At the r²SCAN level, polar orthorhombic (Pca21) ZrO2 with Ge on 3.12% of the cation sites and Sn on 3.12% of the cation sites (stress-free, one quasi-random Zr30GeSnO64 cell, uniform polarization reversal with oxygen crossing the cation planes, through Pbcm) (remark: the same calculation in r2SCAN+rVV10 missed its lab check; real films switch at far lower fields) shows an intrinsic coercive field from the path's steepest slope (forward) of 15.7 MV/cm and an intrinsic coercive field from the path's steepest slope (backward) of 15.6 MV/cm. According to DFT-LDA, Ca-doped polar orthorhombic HfO2 (Pca2₁) with Ca on 6.25% of cation sites and charge-compensating vacancies on 3.12% of O sites ((111) film, 0% biaxial strain, Hf30Ca2O62 SQS cell, homogeneous polarization switching via Pbcm with O crossing the cation planes) (remark: the same calculation in r2SCAN+rVV10 missed its lab check; real films switch at far lower fields) has an intrinsic coercive field from the path's steepest slope (forward) of 20.9 MV/cm and an intrinsic coercive field from the path's steepest slope (backward) of 20.0 MV/cm. According to r²SCAN, polar orthorhombic (Pca21) HfO2 with Cr on 12.5% of the cation sites and compensating vacancies on 3.12% of the O sites (stress-free, one quasi-random Hf28Cr4O62 cell, uniform polarization reversal with the polar and spacer layers swapping roles) (remark: the same calculation in r2SCAN+rVV10 missed its lab check; another path to the same state is lower; real films switch at far lower fields) has an intrinsic coercive field from the path's steepest slope (forward) of 14.1 MV/cm and an intrinsic coercive field from the path's steepest slope (backward) of 12.0 MV/cm. At the DFT-LDA level, Nd-doped wurtzite AlN with Nd on 4.17% of cation sites (zero external stress, single Al46Nd2N48 SQS cell, concerted ferroelectric switching via layered hexagonal geometry) (remark: the same calculation in r2SCAN+rVV10 missed its lab check; real films switch at far lower fields) shows an intrinsic coercive field from the path's steepest slope (forward) of 28.3 MV/cm and an intrinsic coercive field from the path's steepest slope (backward) of 28.2 MV/cm. At the r2SCAN+rVV10 level, Ca-doped polar orthorhombic Hf0.5Zr0.5O2 (Pca2₁) with Ca on 6.25% of cation sites and charge-compensating vacancies on 3.12% of O sites ((001) film, 0% biaxial strain, Hf15Zr15Ca2O62 SQS cell, homogeneous polarization switching via Pbcm with O crossing the cation planes) (remark: this method missed its lab check; real films switch at far lower fields) shows an intrinsic coercive field from the path's steepest slope (forward) of 18.1 MV/cm and an intrinsic coercive field from the path's steepest slope (backward) of 18.1 MV/cm. At the DFT-LDA level, Be-doped polar orthorhombic Hf0.5Zr0.5O2 (Pca2₁) with Be on 3.12% of cation sites and charge-compensating vacancies on 1.56% of O sites ((111) film, 0% biaxial strain, Zr16Hf15BeO63 SQS cell, homogeneous polarization switching via Pbcm with O crossing the cation planes) (remark: the same calculation in r2SCAN+rVV10 missed its lab check; real films switch at far lower fields) shows an intrinsic coercive field from the path's steepest slope (forward) of 15.3 MV/cm and an intrinsic coercive field from the path's steepest slope (backward) of 15.4 MV/cm.